Computed values

Formula  Space group  Case  Method  Remark  E_vac − E_CBM [eV]  experimental value
MgZnSe2  No. 160  (11-20) slab, 6.1 Å film  PBE0@PBE  -  2.91  -
zinc-blende SiC  -  (110) slab, 7.7 Å film, hydrogen-capped  HSE06@PBE  -  2.71  -
ZrSiO4  No. 119  (100) slab, 9.3 Å film  HSE06@PBE  -  2.22  -
WMoS4  No. 8  sheet, 2 layers  PBE+D3(BJ)  doubtful  4.13  -
MgZnO2  No. 123  (110) slab, 10.7 Å film  PBE  -  3.40  -
SnGeSe4  C2/m  sheet, 2 layers  PBE+D3(BJ)  -  5.63  -
AlGaO3  No. 161  (11-20) slab, 9.7 Å film  r2SCAN  -  4.36  -
Li2TaNbO6  No. 148  (11-20) slab, 5.2 Å film  HSE06@PBE  doubtful: the cells may differ in a second way, such as a distortion that only some of them made, so their differences needn't come from the stated change  2.29  -
PbGeSSe  No. 31  (100) slab, 8.0 Å film  PBEsol  -  3.81  -
GeCSi6  No. 8  (010) slab, 7.3 Å film  r2SCAN  -  4.99  -
CuPt-ordered InAlP2  R3m  (11-20) surface, 8.1 Å film  PBE  -  4.02  -
YScN2  No. 123  (110) slab, 11.8 Å film  HSE03  -  2.79  -
InGaNAs  P3m1  (11-20) surface, 5.6 Å film  PBEsol  -  4.68  -
Y2ScInN4  I4/mmm  (100) surface, 9.5 Å film  LDA  -  3.23  -
In2GaSbAs2  No. 156  (11-20) slab, 8.8 Å film  LDA  -  4.31  -
GeSi3  No. 160  (11-20) slab, 5.9 Å film, hydrogen-capped  BLYP  -  2.92  -
GaAl4P5  No. 160  (11-20) slab, 7.7 Å film  r2SCAN  -  4.33  -
AlN  -  V_Al^{×} center in a sheet, 32-atom cell  PBE+D3(BJ)  -  4.94  -
rhombohedral LaOF  -  (11-20) slab, 6.0 Å film  PBEsol  -  1.15  -
Zn5S3SeTe  No. 44  (010) slab, 7.9 Å film  PBEsol  -  3.66  -
Y2O3  R-3c  (0001) surface, 7.6 Å film  HSE06@PBE  -  1.10  Y2O3 (Ia-3): electron affinity = 1.84 eV
Sb2SeTe2  No. 160  sheet, 2 layers  rev-vdW-DF2  doubtful  4.38  -
LiI  P63mc  (10-10) surface, 15.8 Å film  PBE  -  2.20  LiI (Fm-3m): electron affinity = 1.4 eV
MgIn2Se4  No. 166  sheet, 1 layer  PBEsol+D3  -  4.48  -